Simulation summary

compound & space group & system & theory & remark & surface formation energy [J m-2] \\
\hline
SrAu3Sn2 & C2/m & (001) surface, 13.2 Å film & hybrid DFT (HSE06) & doubtful: it includes the strain energy of another functional's geometry & 0.6 \\
(100) Al6CuRu2 surface & C2/m, #12 & 4.2 Å film & MACE-MPA-0 (machine-learned potential) & - & 1.5 \\
CsTiTe2 & C2/c & (001) surface, 5.9 Å film & DFT (r2SCAN) & - & 0.5 \\
Y3Pd2Ga3Ge & P-62m & (10-10) surface, 19.1 Å film & SCAN+rVV10 & doubtful: it includes the strain energy of another functional's geometry & 1.6 \\